Computed values

r2SCAN gives Sc6MgNi2 (Immm) a free-carrier plasma frequency of 1.45 eV, an RMS Fermi velocity of 1.16 ×10⁵ m/s, a ρλ of 31.0 ×10⁻¹⁶ Ω m², an ωp,min of 1.28 eV, a maximum Drude plasma frequency of 1.69 eV and a ρλ along the most favorable axis of 26.3 ×10⁻¹⁶ Ω m². r2SCAN gives TiTaV2Ge2 (P4mm) a size of the spin moment per vanadium atom with spin-orbit interaction included of 0.47 Bohr magnetons. r²SCAN+U predicts that Y2Cr2O7 (I41/a) has a μ_Cr of 1.76 Bohr magnetons. r2SCAN gives TaB2 (I41/amd) a ratio of absorption cross-section to particle volume for a small sphere suspended in water at wavelengths of 400 to 700 nm of 18 μm²/μm³ and a ratio of absorption cross-section to particle volume for a small sphere suspended in water at wavelengths of 700 to 1350 nm of 2.0 μm²/μm³. r2SCAN gives TaCoNi6 (P4/mmm) a free-carrier plasma frequency of 2.56 eV, an RMS Fermi velocity of 1.96 ×10⁵ m/s, a ρλ of 17.1 ×10⁻¹⁶ Ω m², an ωp,min of 2.34 eV, a maximum Drude plasma frequency of 2.96 eV and a ρλ along the most favorable axis of 12.8 ×10⁻¹⁶ Ω m². r²SCAN+U predicts that pyrochlore Hg2Ni2OF6 has a bulk modulus B0 of 118 GPa. r2SCAN predicts that InMo6Se4S4 (P1) has a maximum ρλ over the transport axes of 73.3 ×10⁻¹⁶ Ω m². r2SCAN gives Sr2Cu2HfSe5 (C2/m) a bulk/shear modulus ratio of 1.95, a P-wave velocity VP of 3.76 km/s, a sound velocity vT (shear mode) of 2.08 km/s, a mean sound speed of 2.31 km/s, a Debye temperature TD of 241 K and a minimum lattice thermal conductivity κ_min of 0.54 W/mK.